Computed values

crystal & symmetry & case & theory & mean atomic volume [Å³ per atom] \\
\hline
Mg2Hg3ZnS6 & P3m1 & at 2 GPa & DFT-PBEsol & 22.7 \\
Kr & P6₃/mmc & - & PET-OMAD-S+D3(BJ) (machine-learned potential) & 138.3 \\
O₈TiZr₃ & I4̄2m & +0.8% isotropic strain within the (001) plane & hybrid DFT (HSE06) & 11.1 \\
Cd₂HgSTe₄Zn₂ & P1 & P1-ordered, unlike-pair fraction 67% & DFT (r2SCAN) & 30.2 \\